NiAs-type TiS by LDA -> DOS near EF (about ±0.2 eV) 0.555 states/eV per atom, average vF 2.777 10⁵ m/s
Ba4Cu in No. 221 by vdW-DF-C09 -> DOS near EF (about ±0.2 eV) 0.964 states/eV per atom
CuTlTe2 in I-42d by LDA -> DOS near EF (about ±0.2 eV) 0.111 states/eV per atom
YNi3Au2 in P6/mmm by LDA -> DOS near EF (about ±0.2 eV) 0.903 states/eV per atom
Ru2IrNi2Al5 in No. 99, uniaxial [100] strain of +1.5% by PBEsol -> DOS near EF (about ±0.2 eV) 0.429 states/eV per atom, E_strained − E_unstrained 1.837 meV per atom, uniaxial tensile stress (negative in compression) 3.052 GPa
Ti2CoSi in F-43m, on the lattice of Ti2CoGa by LDA -> DOS near EF (about ±0.2 eV) 0.794 states/eV per atom, average vF 1.346 10⁵ m/s, spin polarisation in the vicinity of the Fermi level 30.94 %, maximum site-projected spin moment 1.329 μB
MoInZn2 in No. 123 by mBEEF -> DOS near EF (about ±0.2 eV) 0.543 states/eV per atom
Sn3Si2 in No. 44, uniaxial [010] strain of -0.5% by r2SCAN+D3(BJ) -> DOS near EF (about ±0.2 eV) 0.040 states/eV per atom
TaW4Ru in No. 164 by PBEsol -> DOS near EF (about ±0.2 eV) 0.778 states/eV per atom, shear modulus (VRH average) 130.6 GPa, Young's modulus (Voigt–Reuss–Hill average) 342.7 GPa, elastic constant C11 469.8 GPa, elastic constant C12 213.6 GPa, elastic constant C13 218.1 GPa
SnGe3C2 in No. 156, +0.8% biaxial strain parallel to (0001) by r2SCAN+D3(BJ) -> DOS near EF (about ±0.2 eV) 0.112 states/eV per atom
Ca2RhGaN in No. 123 by r2SCAN+SOC -> DOS near EF (about ±0.2 eV) 0.506 states/eV per atom
SrAu2AgGe in No. 44 by LDA -> DOS near EF (about ±0.2 eV) 0.435 states/eV per atom
Ta2WNbC4 in No. 65 by optB88-vdW -> DOS near EF (about ±0.2 eV) 0.357 states/eV per atom
SrMn2Sb2 in P-3m1 by MS-B86bl (remark: not the ground state; doubtful: it relaxed to a cell whose proportions differ from the given one's by over 8%) -> DOS near EF (about ±0.2 eV) 0.360 states/eV per atom, spin polarisation in the vicinity of the Fermi level -57.35 %, maximum site-projected spin moment 4.363 μB
HfTi3Zn2 in P-3m1, on the lattice of HfTi3Al2 by LDA -> DOS near EF (about ±0.2 eV) 1.653 states/eV per atom, maximum site-projected spin moment 0.000 μB
AuCu2Zn in No. 119 by optB86b-vdW -> DOS near EF (about ±0.2 eV) 0.293 states/eV per atom, average vF 11.29 10⁵ m/s